Calculated properties

hexagonal Hf₅Ge₃ in P6₃/mcm was studied in PBEsol, where its average DOS within approximately ±0.4 eV of the Fermi level equals 0.496 states/eV per atom.

La3Ni8Au in Cm was studied in HSE06, where its average DOS within approximately ±0.4 eV of the Fermi level equals 0.338 states/eV per atom.

Mg2In9Ga in P4/mmm was studied in r2SCAN, where its average DOS within approximately ±0.4 eV of the Fermi level equals 0.390 states/eV per atom.

Within PBEsol, Ti_Sb⁰ (next to 2 Pd and 8 Ti) in monoclinic PdTi₁₀Sb₅ in C2 (periodic cell with 32 atoms) is found to have an average DOS within approximately ±0.4 eV of the Fermi level of 1.030 states/eV per atom.